Mg2LuAg (F-43m) by SevenNet-l3i5 (machine-learned potential) -> polycrystalline longitudinal elastic wave velocity v_l 3.532 km s⁻¹, polycrystalline shear wave velocity 1.782 km s⁻¹, θ_D^el 213.0 K
C1 N3 Ti3 W1 (#123) by optB88-vdW -> near-Fermi-level density of states (DOS, window half-width ≈ 0.2 eV) 0.457 states/eV per atom
Ge3 Pb4 Si3 (#44) by PBEsol -> V/N 28 Å^3/atom
Bi1 Lu2 O8 Sb1 (#5) by r2SCAN+D3(BJ)-ATM -> orientationally averaged effective hole mass (harmonic average) 3.250 m_e, mixing energy relative to LuBiO4 and LuSbO4 in the C2/c structure 7.394 meV atom⁻¹
Cd1 Hg1 Te4 Zn2 (#6) by PET-OMAD-S (machine-learned potential) -> polycrystalline shear wave velocity 1.623 km s⁻¹, θ_D^el 172.4 K
MgCu2In2S5 (Cm), +4.5% biaxial strain in the (010) plane by r2SCAN -> a 21.42 Å, unit-cell edge length b 3.832 Å, lattice parameter c 5.758 Å, mass density 3.948 g cm⁻³, average nearest-neighbor distance 2.408 Å, shortest center-to-vertex distance in the In coordination polyhedron 2.494 Å
Ga1 In1 Ti2 (#123) by HISS -> near-Fermi-level density of states (DOS, window half-width ≈ 0.2 eV) 0.423 states/eV per atom, Fermi velocity averaged over the Fermi surface 5.089 10⁵ m/s
Ba1 Ca2 O1 Sb2 Sr1 (#107) by PBEsol -> bulk modulus K 45 GPa
C1 N1 Ru1 W1 (#109) by r2SCAN+SOC -> near-Fermi-level density of states (DOS, window half-width ≈ 0.2 eV) 0.566 states/eV per atom
bismuth sulphide (Bi2S3) (#167) by rSCAN -> computed lowest direct bandgap 1.703 eV; vs expt.: Bi2S3 (Pnma): smallest direct gap 1.7 eV (electrodeposited film)
CsCl-type cobalt monoaluminide by HSE06 -> near-Fermi-level density of states (DOS, window half-width ≈ 0.4 eV) 0.248 states/eV per atom
Cd3 S1 Te2 (#44) by GW (G₀W₀@HSE06) -> computed energy gap 1.7 eV
Hf1 Os4 Pt1 (#216) by HSE06 -> softest optical mode frequency at q = 0 (negative if unstable) -79.31 cm⁻¹
AlB2-type calcium disilicide (#191), P = 2.5 GPa by WC -> near-Fermi-level density of states (DOS, window half-width ≈ 0.2 eV) 0.486 states/eV per atom, Fermi velocity averaged over the Fermi surface 6.740 10⁵ m/s
Cd1 Cu2 S1 Se3 Sn1 (#8) by r2SCAN50 -> computed energy gap 3.6 eV
Mg2 O3 Zn1 (#71) by PBEsol -> ΔE_f -1.9 eV per atom
gamma-trigermanium tetranitride (#227), [111] axis strained uniaxially by +1.5% by PBEsol+D3(BJ) -> strain energy E_s 3.416 meV atom⁻¹, uniaxial stress (tension positive) 7.728 GPa
Li1 Na2 (#63) by LDA -> V/N 29 Å^3/atom
Pt1 Se8 Zr3 (#164), P = 1.5 GPa by HSE06+D3(BJ) -> computed energy gap 0.0 eV
Al3 As2 In1 Sb2 (#160), -1.5% (0001) biaxial strain by HSE06 -> V/N 27 Å^3/atom
Li2 O6 Te1 Ti1 (#146) by PBEsol -> static dielectric constant 15
RbK3Cu4O4 (Imm2) by PBEsol -> ΔE_f -1.0 eV per atom
Nb1 Pt3 (#221), +1% (001) biaxial strain by BEEF-vdW (remark: without LO-TO splitting) -> maximum zone-center phonon frequency (no LO-TO splitting) 156 cm⁻¹
Al3 In1 Sb4 (#8) by r2SCAN+D4 -> computed energy gap 1.3 eV
Au1 Hf1 In1 Ir1 (#216) by rSCAN -> near-Fermi-level density of states (DOS, window half-width ≈ 0.2 eV) 0.516 states/eV per atom, Fermi velocity averaged over the Fermi surface 5.706 10⁵ m/s
Ag2AlSn (P4/mmm) by LDA -> near-Fermi-level density of states (DOS, window half-width ≈ 0.2 eV) 0.310 states/eV per atom, C11 132.4 GPa, C12 71.17 GPa, C13 75.22 GPa, C33 135.0 GPa, C44 -8.92 GPa
FeNiCu2 (P4mm) by LDA (remark: doubtful: it includes the strain energy of another functional's geometry) -> ΔE_f 0.1 eV per atom
L12 FePd3 (#221), +4.5% biaxial strain in (110), no Poisson relaxation by SevenNet-l3i5 (machine-learned potential) -> softest optical mode frequency at q = 0 (negative if unstable) 53.90 cm⁻¹
B2 Ni1 Y1 (#38), P = 2 GPa by r2SCAN -> V/N 13 Å^3/atom
C3 Mo4 V2 (#157) by PBEsol -> softest optical mode frequency at q = 0 (negative if unstable) 191.8 cm⁻¹, ρ_ab (phonon-limited, 300 K) 13.48 uOhm cm, phonon-limited electrical resistivity ρ_c at 300 K 9.090 uOhm cm, electron-phonon coupling strength λ 0.318, mean free path l_e of conduction electrons at 300 K 8.205 nm
Cd2 Hg2 Se5 Zn1 (#160), -1.2% (10-10) biaxial strain by LDA -> computed energy gap 0.0 eV
Ga1 Ge1 Mn1 (#129) by WC -> near-Fermi-level density of states (DOS, window half-width ≈ 0.2 eV) 0.521 states/eV per atom, spin polarisation in the vicinity of the Fermi level 16.62 %, highest spin moment of any atom 2.284 μB; vs expt.: ordered moment 1.66 μB (Cu2Sb type, for Mn, M(I) site)